According to PBEsol+DMFT at 600 K with a fixed double counting, paramagnetic, Co2Te3 (R-3) (double counting: fixed, bands: pbesol, kelvin: 600) has a paramagnetic DMFT band gap of 0.0 eV, a DMFT mass enhancement 1/Z of 1.51, a Sommerfeld coefficient γ per formula unit from DMFT of 15.4 mJ/(mol K²), a largest long-time local moment (z component, paramagnetic DMFT) of 0.62 Bohr magnetons and a largest equal-time local moment ⟨m_z²⟩^(1/2) from dynamical mean-field theory (DMFT) of 1.48 Bohr magnetons.
According to r2SCAN+DMFT at 600 K with a fixed double counting, paramagnetic, NiFeSi (Pnma, no. 62) (double counting: fixed, bands: r2scan, kelvin: 600) has a paramagnetic DMFT band gap of 0.0 eV, a largest long-time local moment (z component, paramagnetic DMFT) of 1.21 Bohr magnetons and a largest equal-time local moment ⟨m_z²⟩^(1/2) from dynamical mean-field theory (DMFT) of 2.00 Bohr magnetons.
At the r2SCAN+DMFT at 600 K with a fixed double counting, paramagnetic level, Ti7FeC6N2 (Fm-3m) (double counting: fixed, bands: r2scan, kelvin: 600) shows a paramagnetic DMFT band gap of 0.0 eV, a DMFT mass enhancement 1/Z of 1.18, a Sommerfeld coefficient γ per formula unit from DMFT of 6.3 mJ/(mol K²), a largest long-time local moment (z component, paramagnetic DMFT) of 0.23 Bohr magnetons and a largest equal-time local moment ⟨m_z²⟩^(1/2) from dynamical mean-field theory (DMFT) of 1.65 Bohr magnetons.
At the r2SCAN+DMFT at 600 K with a fixed double counting, paramagnetic level, SnMn4NbTiSb (P4/mmm, no. 123) (double counting: fixed, bands: r2scan, kelvin: 600) shows a paramagnetic DMFT band gap of 0.0 eV, a largest long-time local moment (z component, paramagnetic DMFT) of 0.88 Bohr magnetons and a largest equal-time local moment ⟨m_z²⟩^(1/2) from dynamical mean-field theory (DMFT) of 2.17 Bohr magnetons.
At the PBEsol+DMFT at 600 K with a fixed double counting, paramagnetic level, ZrMnSi (Pnma) (double counting: fixed, kelvin: 600) shows a paramagnetic DMFT band gap of 0.0 eV, a largest long-time local moment (z component, paramagnetic DMFT) of 2.30 Bohr magnetons and a largest equal-time local moment ⟨m_z²⟩^(1/2) from dynamical mean-field theory (DMFT) of 2.88 Bohr magnetons.
At the r2SCAN+DMFT at 600 K with a fixed double counting, paramagnetic level, PdFeAs3Se (P21, no. 4) (double counting: fixed, bands: r2scan, kelvin: 600) shows a paramagnetic DMFT band gap of 0.0 eV, a DMFT mass enhancement 1/Z of 1.21, a Sommerfeld coefficient γ per formula unit from DMFT of 7.8 mJ/(mol K²), a largest long-time local moment (z component, paramagnetic DMFT) of 0.25 Bohr magnetons and a largest equal-time local moment ⟨m_z²⟩^(1/2) from dynamical mean-field theory (DMFT) of 1.59 Bohr magnetons.
At the PBEsol+DMFT at 600 K with a fixed double counting, paramagnetic level, RuHoB2 (Pnma, no. 62) (remark: 4f levels left out; 4f moments left out) shows a paramagnetic DMFT band gap of 0.0 eV, a DMFT mass enhancement 1/Z of 1.10, a Sommerfeld coefficient γ per formula unit from DMFT of 6.6 mJ/(mol K²), a DMFT local moment μ_loc (instantaneous) of 1.54 Bohr magnetons and a DMFT persistent local moment of 0.20 Bohr magnetons.
According to r2SCAN+DMFT at 600 K with a fixed double counting, paramagnetic, ScCo4Al8 (I4/mmm) (double counting: fixed, bands: r2scan, kelvin: 600) has a paramagnetic DMFT band gap of 0.0 eV, a DMFT mass enhancement 1/Z of 1.26, a Sommerfeld coefficient γ per formula unit from DMFT of 22.2 mJ/(mol K²), a largest long-time local moment (z component, paramagnetic DMFT) of 0.16 Bohr magnetons and a largest equal-time local moment ⟨m_z²⟩^(1/2) from dynamical mean-field theory (DMFT) of 1.32 Bohr magnetons.
At the r2SCAN+DMFT at 600 K with J = 0.4 eV and a fixed double counting, paramagnetic level, V2CuSe4 (Fd-3m, no. 227) (j: 0.4, double counting: fixed, bands: r2scan, kelvin: 600) shows a paramagnetic DMFT band gap of 0.0 eV, a largest long-time local moment (z component, paramagnetic DMFT) of 1.17 Bohr magnetons and a largest equal-time local moment ⟨m_z²⟩^(1/2) from dynamical mean-field theory (DMFT) of 1.95 Bohr magnetons.
According to PBEsol+DMFT at 600 K with a fixed double counting, paramagnetic, Cr2TiZrGe2 (I4mm, no. 107) has a paramagnetic DMFT band gap of 0.0 eV, a DMFT mass enhancement 1/Z of 2.37, a Sommerfeld coefficient γ per formula unit from DMFT of 44.5 mJ/(mol K²), a DMFT local moment μ_loc (instantaneous) of 2.55 Bohr magnetons and a DMFT persistent local moment of 1.53 Bohr magnetons.
According to PBEsol+DMFT at 600 K with a fixed double counting, paramagnetic, CaNdCo2 (R3m) (double counting: fixed, kelvin: 600) (remark: 4f levels left out; 4f moments left out) has a paramagnetic DMFT band gap of 0.0 eV, a DMFT mass enhancement 1/Z of 1.70, a Sommerfeld coefficient γ per formula unit from DMFT of 31.1 mJ/(mol K²), a largest long-time local moment (z component, paramagnetic DMFT) of 0.50 Bohr magnetons and a largest equal-time local moment ⟨m_z²⟩^(1/2) from dynamical mean-field theory (DMFT) of 1.49 Bohr magnetons.
According to PBEsol+DMFT at 600 K with a fixed double counting, paramagnetic, Ti2GeN (P63/mmc) has a paramagnetic DMFT band gap of 0.0 eV, a DMFT mass enhancement 1/Z of 1.17, a Sommerfeld coefficient γ per formula unit from DMFT of 5.8 mJ/(mol K²), a largest equal-time local moment ⟨m_z²⟩^(1/2) from dynamical mean-field theory (DMFT) of 1.56 Bohr magnetons and a largest long-time local moment (z component, paramagnetic DMFT) of 0.10 Bohr magnetons.